## 4H-SiC in P63mc, As on Si's site next to a vacancy of Si, 4H polytype, charge -1, spin 1, on the quasi-cubic site of Si and the quasi-cubic site of Si, about C1 symmetry
HSE06 hybrid DFT results
remark: such values missed their lab check; not corrected for spin contamination
D_SS: -2402 MHz
magnitude of the zero-field splitting parameter E (spin-spin contribution only): 564 MHz

## quartz (silicon dioxide) in P3_221, no. 154, P incorporated on the Si sublattice next to C incorporated on the O sublattice, spin-1 center in the +1 charge state, symmetry close to C1
r²SCAN on HSE06 geometries results
remark: such values missed their lab check; not corrected for spin contamination
D_SS: 25104 MHz
magnitude of the zero-field splitting parameter E (spin-spin contribution only): 300 MHz

## diamond cubic silicon, C interstitial defect next to C on a lattice site, 0 charge state, S = 1, approximate D2d symmetry
HSE06 hybrid DFT results
remark: such values missed their lab check; not corrected for spin contamination
D_SS: -493 MHz
magnitude of the zero-field splitting parameter E (spin-spin contribution only): 0.00 MHz

## C in Fd-3m, vacancy of C next to interstitial H, charge 0, spin 3/2, about C3v symmetry
PBEsol on HSE06 geometries results
remark: such values missed their lab check; a state with opposed spins is lower; not HSE06's ground state; not corrected for spin contamination
D_SS: 1481 MHz
magnitude of the zero-field splitting parameter E (spin-spin contribution only): 0.00 MHz